Simulation summary

DFT-PBEsol predicts that tetragonal MgScHf (space group I4mm) has a bulk modulus of 65 GPa.
GW (G₀W₀@PBE) predicts that cubic K2NaNF6 (space group Fm-3m) has a theoretical band gap of 5.75 eV.
DFT-PBEsol gives hexagonal HfN (space group P6_3/mmc) (NiAs-type input structure) a formation energy of -1.58 eV/atom. Measurements on HfN (NaCl type, Fm-3m) find a formation enthalpy of -369.4 kJ/mol.
revM06 gives orthorhombic GeSe2 (space group Fdd2) (+2.4% biaxial strain parallel to (100)) a theoretical smallest direct gap of 4.240 eV. In experiments on unstrained GeSe2 (P21/c), the band gap is 2.5 eV (crystalline).
DFT (r2SCAN) gives Sc5Zn4Al (space group P4/mmm) a formation energy of -0.44 eV/atom.
DFT (r2SCAN) gives Hf2Ti2C3 (space group C2/m) a density of states within about 0.2 eV of the Fermi level of 0.350 states/eV per atom.
r2SCAN+D3(BJ) gives rhombohedral Sc2CI2 (space group R-3m) (initial structure: C2/m) an electron effective mass of 0.56 m_e.
r2SCAN+SOC predicts that Li2CdSTe (space group P3m1) (+4.5% biaxial strain in the (0001) plane, other dimensions held) has an electron effective mass of 0.17 m_e.